## ordered In<sub>0.8</sub>Ga<sub>0.2</sub>Sb<sub>0.4</sub>As<sub>0.6</sub> [No. 8]
LDA results
volume: 28.8 Å3/atom

## ordered Sb<sub>2</sub>S<sub>1.5</sub>Te<sub>1.5</sub>, neutral Sb vacancy (next to 1 S and 5 Te) in a sheet, 20-atom cell, from the pure elements
PBEsol results
defect formation enthalpy ΔH<sub>f</sub>: 1.13 eV

## Pb<sub>2</sub>Hf<sub>2</sub>Sr<sub>2</sub>As [No. 9]
PBE results
enthalpy of formation: -0.40 eV per atom

## GeSi3C3Sn [P3m1], neutral Si-on-Sn antisite, 32-atom cell
LDA results
density of states N(E) averaged over approximately E<sub>F</sub> ± 0.4 eV: 0.146 states/eV per atom

## ordered AlAs<sub>0.25</sub>P<sub>0.75</sub> [No. 215]
LDA results
directional harmonic mean hole mass ⟨1/m<sub>h</sub>*⟩⁻¹: 0.303 m0

## ordered In<sub>0.25</sub>Al<sub>0.75</sub>As [No. 38], neutral In vacancy, 32-atom cell
PBE results
remark: doubtful
net spin magnetic moment per cell: 0.260 μ_B
highest spin magnetic moment among all atomic sites: 0.035 μ_B

## AgAlCl4 [C2/m], sheet, 3 layers
LDA results
ionization energy: 6.61 eV

## BaPd2SbBi [Pmm2], neutral Ba vacancy (next to 6 Bi, 9 Pd and 3 Sb), 30-atom cell
PBE results
mean outward displacement of first-shell atoms from the defect site: -0.009 Å
max. displacement of host atoms: 0.126 Å